Computed values

compound, case, theory, remark, result
NH-decorated O vacancy near the interface of orthorhombic Hf0.5Zr0.5O2(100) on an amorphous SiO2 layer, "0.3 Å from interface 1, on the orthorhombic Hf0.5Zr0.5O2 side", HISS, one site in one model; not checked against measurements, "passivation reaction energy (negative if exothermic) exchanging atoms with N2 molecules and H2 molecules (Fermi level at mid-gap of orthorhombic Hf0.5Zr0.5O2) -0.56 eV; passivation reaction energy (negative if exothermic) from NH3, releasing H2 (Fermi level at mid-gap of orthorhombic Hf0.5Zr0.5O2) 0.67 eV"
Ga dangling bond with three N back-bonds and added NH2 near the SiO2 interface on the polar faces of Al0.25Ga0.75N, "0.6 Å from interface 1 on the Al0.25Ga0.75N side, metal-face Al0.25Ga0.75N(0001) in contact with SiO2", HISS, "one site in one model; the site was built around H, so may be tight; a lower structure may be missing; the passivant also bonds to other atoms; its depth differs with its charge; not checked against measurements", "passivation energy relative to molecular N2 and H2, EF at Al0.25Ga0.75N mid-gap, negative when exothermic -1.45 eV; ΔE_pass for NH3 → 1/2 H2 passivation (exothermic < 0), EF at midgap of Al0.25Ga0.75N -0.22 eV"
an O vacancy with added NH near the interface of amorphous SiO2 on amorphous InGaZnO4, 2.2 Å into the amorphous InGaZnO4 from interface 1, HISS, one site in one model; a lower structure may be missing; the passivant doesn't stay bonded at the defect; includes a wider rearrangement of the stack; an unsure charge correction; not checked against measurements, "passivation energy E_pass with N2 and H2 molecules as atom reservoirs, negative for exothermic, at mid-gap EF of amorphous InGaZnO4 -0.13 eV; passivation energy, NH3 in and H2 out, exothermic < 0, Fermi level at amorphous InGaZnO4 mid-gap 1.09 eV"
Si dangling bond (backed by three O) with added NH2 near the interface of SiO2 on Si0.5Ge0.5(001) strained to Si, distance from interface 2 into the amorphous SiO2: 3.2 Å, HISS, "one site in one model; the site was built around H, so may be tight; a lower structure may be missing; its depth differs with its charge; not checked against measurements", "passivation energy relative to molecular N2 and H2, EF at Si0.5Ge0.5 mid-gap, negative when exothermic -3.74 eV; ΔE_pass for NH3 → 1/2 H2 passivation (exothermic < 0), EF at midgap of Si0.5Ge0.5 -2.51 eV"